Computed values

Task: estimate the HSE06 ΔSCF on r2SCAN geometries result for Ag on Zn's site next to a vacancy of Zn in zinc-blende ZnS [F-43m] (charge -1, atom: Ag with 4 S at 2.46 to 3.08 Å, part of the defect) (remark: such values missed their lab check, which had only other elements).
Answer: Ag 3d core-level binding energy shift relative to substitutional Ag on the Zn site in charge state -1 0.48 eV